Simulation summary

Sr6SbP5 [P31m, #157] by DFT-PBEsol → volume 29.1 Å³ per atom
YBa2Ag3O6 [P4/mmm, #123], at a pressure of 4 GPa by DFT-r2SCAN → volume 16.4 Å³ per atom